DFT results

Compound, Space group, Case, Theory, Largest spin moment on one atom [μB]
C2 Cl1 N2 Ni1 Rb1, I4/mmm, -, r2SCAN+rVV10, 1.628
potassium sodium chromium hydride K2NaCrH6, Fm-3m, -, DFT (PBEsol), 2.690
I6 Mn1 Sb1 Tl1, P312, "(11-20) surface plane, 3.8 Å film", HISS, 4.669
Cl2 Co2 O3 Te1, P21/m, -, HISS, 2.686